First-principles data

We ran r2SCAN+D3(BJ)-ATM on Ga3Al2P4As (11-20) [R3m, No. 160] (t_film = 7.9 Å) (remark: doubtful: it includes the strain energy of another functional's geometry) and found that its surface formation energy is 1.01 J/m^2.